Calculated properties

r²SCAN on HSE06 geometries gives the Sc_Mg–H_i pair in MgO (space group Fm-3m, cubic) (charge +1, spin 1/2, about C3v symmetry, nucleus: Mg with 6 O at 2.06 to 2.14 Å, 3.62 Å from the atom with the most spin, mean of 6 alike) (remark: this charge is never the stable one) a magnesium-25 quadrupole coupling constant eQV_zz/h of -1.95 MHz and a Voronoi spin population of the atom of 0.002 electrons.